Computed values

DFT-PBEsol gives the (110) surface plane of intermetallic Ti$_{3}$Co$_{5}$Al$_{2}$ (#123) (8.2 Å film) a density of electronic states g(E) within roughly 0.2 eV on either side of the Fermi level of 0.600 states/eV per atom, a spin polarization ratio near the Fermi energy of 5.80 % and a maximum local spin moment of 0.205 Bohr magnetons.

DFT-PBEsol gives the (100) surface plane of yttrium boride (YB) (#63) (7.0 Å film) a density of electronic states g(E) within roughly 0.2 eV on either side of the Fermi level of 0.655 states/eV per atom.

HISS predicts that a (100)-oriented film of magnesium lanthanum iridium germanide (MgLaIrGe$_{2}$) (about 12 Å thick) has a density of electronic states g(E) within roughly 0.2 eV on either side of the Fermi level of 0.339 states/eV per atom.

DFT-r2SCAN predicts that the (100) surface of Fe2Co2Ni (I4mm) (6.1 Å film) has a density of electronic states g(E) within roughly 0.2 eV on either side of the Fermi level of 0.707 states/eV per atom, a spin polarization ratio near the Fermi energy of -63.15 % and a maximum local spin moment of 3.130 Bohr magnetons.

r2SCAN+rVV10+SOC gives the (110) surface plane of intermetallic Sc$_{3}$Au$_{2}$Cu (#123) (11.7 Å film) a density of electronic states g(E) within roughly 0.2 eV on either side of the Fermi level of 0.705 states/eV per atom.

DFT-PBEsol gives a (001)-oriented film of intermetallic CaPd$_{2}$Sn (about 11 Å thick (on the ordered crystal's own axes), with Sr for the outermost Ca) a density of electronic states g(E) within roughly 0.2 eV on either side of the Fermi level of 0.394 states/eV per atom.

DFT-PBEsol predicts that the (101) surface plane of intermetallic Co$_{5}$Ga$_{4}$Al (#123) (11.1 Å film) has a density of electronic states g(E) within roughly 0.2 eV on either side of the Fermi level of 0.662 states/eV per atom and a maximum local spin moment of 1.316 Bohr magnetons.

DFT-HSE06 gives the (100) surface plane of intermetallic Hf$_{4}$Fe (#87) (11.5 Å film) a density of electronic states g(E) within roughly 0.2 eV on either side of the Fermi level of 0.690 states/eV per atom, a spin polarization ratio near the Fermi energy of 3.30 % and a maximum local spin moment of 1.898 Bohr magnetons.

r2SCAN+SOC gives the (101) surface plane of lanthanum titanium antimonide (LaTiSb$_{2}$) (#129) (11.9 Å film) a density of electronic states g(E) within roughly 0.2 eV on either side of the Fermi level of 0.938 states/eV per atom.

DFT-PBEsol predicts that the (100) surface plane of barium iron rhodium arsenide (BaFeRhAs$_{2}$) (#119) (7.9 Å film) (remark: doubtful) has a density of electronic states g(E) within roughly 0.2 eV on either side of the Fermi level of 0.539 states/eV per atom, a spin polarization ratio near the Fermi energy of -7.25 % and a maximum local spin moment of 2.102 Bohr magnetons.

DFT-PBEsol predicts that intermetallic Ti$_{5}$Ru$_{4}$Zn (#123) has a density of electronic states g(E) within roughly 0.2 eV on either side of the Fermi level of 0.285 states/eV per atom, a G$_{VRH}$ of 102.7 GPa, an aggregate Young's modulus Y (VRH) of 263.7 GPa, an elastic tensor component C$_{11}$ of 387.0 GPa, an elastic tensor component C$_{12}$ of 117.9 GPa and an elastic tensor component C$_{13}$ of 131.3 GPa.

r2SCAN+D3(BJ)-ATM gives intermetallic Sr$_{2}$PdIn$_{2}$Sn$_{4}$ (#139) a density of electronic states g(E) within roughly 0.2 eV on either side of the Fermi level of 0.512 states/eV per atom.

DFT-PBEsol predicts that the (101) surface plane of intermetallic MgZr$_{4}$Cu (#123) (12.1 Å film) has a density of electronic states g(E) within roughly 0.2 eV on either side of the Fermi level of 1.003 states/eV per atom.

DFT-HSE06 gives the (001) surface plane of intermetallic LaAu (#62) (11.8 Å film) a density of electronic states g(E) within roughly 0.2 eV on either side of the Fermi level of 0.884 states/eV per atom.

DFT-HSE06 predicts that Fe (#166) has a density of electronic states g(E) within roughly 0.2 eV on either side of the Fermi level of 0.829 states/eV per atom and an average v$_{F}$ of 4.665 10⁵ m/s.

rev-vdW-DF2 gives the (100) surface plane of intermetallic TaNb$_{2}$Mo$_{3}$ (#35) (9.6 Å film) a density of electronic states g(E) within roughly 0.2 eV on either side of the Fermi level of 1.077 states/eV per atom.

DFT-HSE06 gives a (010)-oriented film of cobalt nickel arsenide (Co$_{2}$Ni$_{3}$As$_{2}$) (about 11 Å thick (on the ordered crystal's own axes), with Mn for the outermost Co) (remark: doubtful: the cells may be in different spin or electronic states, so their differences needn't come from the stated change) a density of electronic states g(E) within roughly 0.2 eV on either side of the Fermi level of 0.235 states/eV per atom.

DFT-r2SCAN gives C2 N1 Y6 (#12) a density of electronic states g(E) within roughly 0.2 eV on either side of the Fermi level of 0.695 states/eV per atom.

DFT-PBEsol predicts that the (100) surface plane of intermetallic Ta$_{4}$Cr (#87) (10.8 Å film) has a density of electronic states g(E) within roughly 0.2 eV on either side of the Fermi level of 1.127 states/eV per atom.

optB88-vdW gives the (10-10) surface plane of yttrium manganese aluminum germanide (Y$_{3}$MnAl$_{3}$Ge$_{2}$) (#189) (17.9 Å film) (remark: not the ground state) a density of electronic states g(E) within roughly 0.2 eV on either side of the Fermi level of 0.610 states/eV per atom, a spin polarization ratio near the Fermi energy of -50.77 % and a maximum local spin moment of 2.455 Bohr magnetons.

DFT-HSE06 predicts that the (10-10) surface plane of intermetallic Ti$_{2}$TaZn$_{6}$ (#191) (6.3 Å film) has a density of electronic states g(E) within roughly 0.2 eV on either side of the Fermi level of 0.556 states/eV per atom.

BEEF-vdW predicts that the (110) surface plane of lanthanum copper tin antimonide (LaCu$_{2}$SnSb) (#129) (6.6 Å film) has a density of electronic states g(E) within roughly 0.2 eV on either side of the Fermi level of 0.430 states/eV per atom.

DFT-HSE06 predicts that the (110) surface plane of intermetallic HfRhNiSn (#216) (4.5 Å film) has a density of electronic states g(E) within roughly 0.2 eV on either side of the Fermi level of 0.616 states/eV per atom.

DFT-PBEsol predicts that intermetallic ZrIrPdAl (#216) has a density of electronic states g(E) within roughly 0.2 eV on either side of the Fermi level of 0.568 states/eV per atom and an average v$_{F}$ of 4.530 10⁵ m/s.

r2SCAN+rVV10 predicts that the (110) surface of Mg4MnPd5 (P4/mmm) (8.5 Å film) (remark: not the ground state; doubtful) has a density of electronic states g(E) within roughly 0.2 eV on either side of the Fermi level of 0.370 states/eV per atom.

WC predicts that the (001) surface of Sc2Ti2Sn2N (I4/mmm) (22.1 Å film) has a density of electronic states g(E) within roughly 0.2 eV on either side of the Fermi level of 0.723 states/eV per atom.

r2SCAN+rVV10 gives iron silicide (FeSi$_{2}$) (#123) a density of electronic states g(E) within roughly 0.2 eV on either side of the Fermi level of 0.380 states/eV per atom and an average v$_{F}$ of 2.590 10⁵ m/s.

DFT-HSE06 predicts that the (101) surface plane of intermetallic Hf$_{4}$VGa$_{3}$ (#140) (11.6 Å film) has a density of electronic states g(E) within roughly 0.2 eV on either side of the Fermi level of 0.667 states/eV per atom.

DFT-PBEsol predicts that intermetallic Mg$_{4}$NbRh$_{5}$ (#123) has a density of electronic states g(E) within roughly 0.2 eV on either side of the Fermi level of 0.521 states/eV per atom, a G$_{VRH}$ of 62.75 GPa, an aggregate Young's modulus Y (VRH) of 163.0 GPa, an elastic tensor component C$_{11}$ of 189.6 GPa, an elastic tensor component C$_{12}$ of 110.9 GPa and an elastic tensor component C$_{13}$ of 104.0 GPa.

DFT (LDA) gives a (110)-oriented film of intermetallic Sr$_{5}$MgIn$_{4}$ (about 9 Å thick, with Hg for the outermost In) (remark: doubtful) a density of electronic states g(E) within roughly 0.2 eV on either side of the Fermi level of 0.731 states/eV per atom.

OFR2 predicts that the (010) surface plane of intermetallic NbW$_{3}$Mo (#42) (9.0 Å film) has a density of electronic states g(E) within roughly 0.2 eV on either side of the Fermi level of 0.800 states/eV per atom.

DFT-r2SCAN gives a (100) film of CeCu2Si2 (about 8 Å thick, with Y for the outermost Ce) a density of electronic states g(E) within roughly 0.2 eV on either side of the Fermi level of 0.736 states/eV per atom.